K2BaZn2S4 (space group C2/m) | DFT-HSE06 | theoretical energy gap: 3.1 eV
C$_{12}$H$_{12}$NO$_{2}$P (space group P2$_{1}$, No. 4) | r2SCAN+rVV10 | average Bader volume per C atom: 12.0 Å3 | average Bader volume per H atom: 5.9 Å3 | average Bader volume per P atom: 4.5 Å3 | average Bader volume per O atom: 16.6 Å3 | average Bader volume per N atom: 13.7 Å3
BaTiSeS$_{2}$ (space group C222$_{1}$, No. 20) | DFT-r2SCAN | dip position in the reflection spectrum: 480 nm | reflectivity at the dip wavelength: 28 %
sodium cadmium iridium chloride Na$_{2}$CdIrCl$_{8}$ (space group P2/m, No. 10) | r2SCAN+rVV10 | average Bader volume per Na atom: 9.0 Å3 | average Bader volume per Cd atom: 17.4 Å3 | average Bader volume per Ir atom: 14.1 Å3 | average Bader volume per Cl atom: 29.6 Å3
Pb$_{4}$GeTe$_{5}$ (space group I4, No. 79) | r2SCAN+rVV10 shifted to the HSE06 gap | n(E ⊥ c) at 589 nm: 6.78 | index of refraction along c at a wavelength of 589 nm: 7.15
Li2CmMo4PoO16 (space group P-4) | DFT-r2SCAN | nearest-neighbour Mo–O distance: 1.76 angstrom | nearest-neighbour Li–O distance: 2.19 angstrom | nearest-neighbour Po–O distance: 2.31 angstrom | shortest Cm–O bond length: 2.40 angstrom
C$_{12}$H$_{12}$CuN$_{10}$O$_{6}$ (space group P$\bar{1}$, No. 2) | r2SCAN+rVV10 | electron effective mass at 2° from the c axis: 24 m0
GeSi (space group P21) | DFT-r2SCAN | effective mass of holes in the [10$\bar{1}$] direction: 0.23 m0 | hole effective mass along the b axis: 0.28 m0 | effective mass of holes in the [101] direction: 0.35 m0